At the MACE-MPA-0 (machine-learned potential) level, InGaTe<sub>2</sub> (space group P4/mmm, #123) shows a bulk modulus K of 44 GPa.

According to DFT (PBEsol), CuPt-ordered InAlP<sub>2</sub> has a bulk modulus K of 76 GPa.